Calculated properties

Q: What does HSE06 + transition-state theory with r²SCAN prefactors give for H interstitial in amorphous InGaZnO<sub>4</sub> (168-atom sample no. 1) (remark: a learned potential made the glass; the activation energy is too high, to judge by measurements)?
A: The log D<sub>0</sub> (base 10, D<sub>0</sub> in cm²/s) from the Arrhenius relation D = D<sub>0</sub> exp(-E<sub>a</sub>/kT), q = +1, 100 to 400 °C is -0.4.